| Formula | Space group | Case | Theory | Remark | Result |
|---|---|---|---|---|---|
| rhombohedral Au4CuY | R3m, No. 160 | - | WC | - | electronic DOS in a window of about ±0.2 eV centered on the Fermi energy 0.539 states/eV per atom |
| MgY2Zn | P4/mmm | - | LDA | - | electronic DOS in a window of about ±0.2 eV centered on the Fermi energy 1.091 states/eV per atom; mean Fermi speed 2.026 10⁵ m/s |
| monoclinic CuAgC2 | C2/m, No. 12 | - | PBEsol | - | electronic DOS in a window of about ±0.2 eV centered on the Fermi energy 0.350 states/eV per atom; mean Fermi speed 6.272 10⁵ m/s; arithmetic mean of the Voigt and Reuss shear moduli 38.05 GPa; E_VRH 105.8 GPa; direction-averaged Drude plasma frequency 6.004 eV; direction-averaged ρλ 9.330 10⁻¹⁶ Ω m² |
| orthorhombic Pb2GaAlZn4Ba2 | Amm2, No. 38 | - | LDA | doubtful | electronic DOS in a window of about ±0.2 eV centered on the Fermi energy 0.383 states/eV per atom |
| tetragonal PtCoBaP2 | I-4m2, No. 119 | at the lattice parameters of BaCoNiP2 | PBEsol+SOC | - | electronic DOS in a window of about ±0.2 eV centered on the Fermi energy 0.674 states/eV per atom; largest atomic spin magnetic moment 0.606 μB; maximum absolute site-resolved orbital moment m_orb 0.013 μB |
| RhIr2Al3 | P4/mmm | - | PBEsol | - | electronic DOS in a window of about ±0.2 eV centered on the Fermi energy 0.231 states/eV per atom; arithmetic mean of the Voigt and Reuss shear moduli 118.3 GPa; E_VRH 303.9 GPa; single-crystal elastic constant C11 371.7 GPa; single-crystal elastic constant C12 165.9 GPa; single-crystal elastic constant C13 170.0 GPa |
| Pt3Rh | Pm-3m | - | vdW-DF-C09 | - | electronic DOS in a window of about ±0.2 eV centered on the Fermi energy 1.819 states/eV per atom; mean Fermi speed 3.134 10⁵ m/s |
| CaMn2As2 | P-3m1 | +1% biaxial strain in the (0001) plane | PBEsol | not the ground state | electronic DOS in a window of about ±0.2 eV centered on the Fermi energy 0.694 states/eV per atom; degree of spin polarisation around EF 2.31 %; largest atomic spin magnetic moment 2.266 μB; strain energy Es 1.859 meV per atom; average in-plane stress (tensile positive) 1.493 GPa |
| tetragonal Mg2SbH | P4/nmm, No. 129 | - | PBEsol | - | electronic DOS in a window of about ±0.2 eV centered on the Fermi energy 0.114 states/eV per atom |
| NbP | Cmcm | - | LDA | - | electronic DOS in a window of about ±0.2 eV centered on the Fermi energy 0.526 states/eV per atom; mean Fermi speed 4.480 10⁵ m/s |
| tetragonal Mg6SiAl | P4/mmm, No. 123 | - | PBEsol | doubtful: the k-mesh, or the interpolation on it, may be too coarse | electronic DOS in a window of about ±0.2 eV centered on the Fermi energy 0.409 states/eV per atom |
| Sc3Au2Zn | P4/mmm | - | vdW-DF-cx | - | electronic DOS in a window of about ±0.2 eV centered on the Fermi energy 0.771 states/eV per atom |